Calculated properties

| formula | space group | theory | result |
|---|---|---|---|
| Li3InO3 | R-3 | r²SCAN+rVV10 | formation energy -1.98 eV per atom |
| TaN | I41md | r2SCAN | net magnetic moment 0.00 μB per atom |